Within GW (G0W0 from r2SCAN), rhombohedral Ba2AgO2F in R-3m, No. 166 is found to have a calculated minimum direct energy gap of 4.082 eV.
beta-SrCN2 in R-3m (+3.6% shear strain between [11-20] and [0001]) was studied in GGA-PBEsol, where its calculated minimum direct energy gap equals 4.207 eV.